Computed values

| crystal | symmetry | system | theory | lattice strain Δd/d_0 of the (001) planes [%] |
|---|---|---|---|---|
| Hf2GaBi3 | P-4m2 | -4.5% biaxial strain in the (001) plane | r²SCAN | 2.929 |
| YScIn2N4 | P4mm, no. 99 | (001) plane strained biaxially by +1% | HSE06 | -0.810 |
| D022 tantalum trialuminide | I4/mmm, no. 139 | (001) plane strained biaxially by +2% | r²SCAN | -0.804 |
| magnesium boronitride | P4/mmm, no. 123 | (001) plane strained biaxially by +2% | r²SCAN | -0.715 |
| Ti4Fe | I4/m, no. 87 | (001) plane strained biaxially by +0.8% | r²SCAN | -0.515 |
| AgBS2 | I-42d, no. 122 | (001) plane strained biaxially by -2% | r²SCAN | 2.979 |
| Cr4Ru | I4/m | +1% biaxial strain in the (001) plane | r²SCAN | -0.755 |
| ordered Cs0.5Rb0.5CdP | P4mm, no. 99 | (001) plane strained biaxially by +1.6% | HSE06 | -1.583 |
| Cs2GeF2Cl4 | I4/mmm, no. 139 | (001) plane strained biaxially by +1% | r²SCAN | -0.760 |
| Cs2MoOBr5 | I4mm, no. 107 | (001) plane strained biaxially by -3% | HSE06 | 2.681 |
| Ti2CuGe | P4/mmm, no. 123 | (001) plane strained biaxially by +0.5% | r²SCAN | -0.633 |
| AgCuIn2Te4 | I-42m, no. 121 | (001) plane strained biaxially by +1% | r²SCAN | -1.296 |
| Ba4PbO5 | I4 | +1% biaxial strain in the (001) plane | r²SCAN | -0.714 |
| LiAg3I4 | I-42m | +3% biaxial strain in the (001) plane | r²SCAN | -4.967 |
| rutile-type ruthenium oxide | - | (001) plane strained biaxially by -2.25% | r²SCAN | 1.619 |
| GaAl4N2P3 | I-4m2 | -0.8% biaxial strain in the (001) plane | r²SCAN | 0.945 |
| WZnAl2 | I-4m2, no. 119 | (001) plane strained biaxially by -1% | r²SCAN | 0.470 |
| Sr2MnSnO6 | I4/m, no. 87 | (001) plane strained biaxially by -1.2% | HSE06 | 0.912 |
| Cu2HgSiSe4 | I-42m, no. 121 | (001) plane strained biaxially by -4.5% | HSE06 | 5.736 |
| In3BN2P2 | P-4m2, no. 115 | (001) plane strained biaxially by -1.5% | r²SCAN | 1.436 |
| NaLiCdTiO4 | I-4 | +3% biaxial strain in the (001) plane | r²SCAN | -5.993 |
| InGa2P3 | I-4m2 | -2.4% biaxial strain in the (001) plane | r²SCAN | 2.149 |
| kesterite Ag2ZnSnTe4 | - | (001) plane strained biaxially by +0.75% | r²SCAN | -1.021 |
| Zr2PdSb3 | P-4m2, no. 115 | (001) plane strained biaxially by +1.5% | r²SCAN | -1.286 |